Computed values

According to r2SCAN+rVV10, RbK2Ta(O2)4 in I-42m has a ρ of 4.28 g/cc, a decomposition energy (negative if stable) of 133 meV per atom and a cohesive energy of the solid of 4.43 eV atom⁻¹.

According to r²SCAN, B2O6S in #14 has a ρ of 2.43 g/cc, a decomposition energy (negative if stable) of 32 meV per atom and a cohesive energy of the solid of 5.52 eV atom⁻¹.